Calculated properties

Calculations on a substitutional cobalt impurity at the platinum site in Al4Pt2Ru [R-3m, #166] (1 in 8) with BEEF-vdW (remark: doubtful: it includes the strain energy of another functional's geometry) yield a ΔE_sub of 1.60 eV.